Computed values

## monoclinic ZrO2 (P21/c), C on O's site next to a vacancy of O, charge -2, on the O site with 4 Zr at 2.15 to 2.27 Å
r2SCAN results
Bader partial charge q on one zirconium atom lying 1.7 Å from the defect center: 2.29 e
Bader partial charge q on one zirconium atom lying 1.8 Å from the defect center: 2.32 e
Bader partial charge q on one oxygen atom lying 2.8 Å from the defect center: -1.33 e
Zr QTAIM charge (single atom, 2.9 Å from the defect centre, lower-valued of 2 site types there): 2.03 e
q_Bader(Zr) for one atom 2.9 Å from the defect center (higher of 2 distinct values at this distance): 2.49 e
O QTAIM charge (single atom, 2.9 Å from the defect centre, lower-valued of 2 site types there): -1.38 e